At the LAK level, tetragonal InGa<sub>2</sub>PSb<sub>2</sub> in #119 shows a calculated smallest valence-to-conduction band gap at the same k-point of 0.600 eV.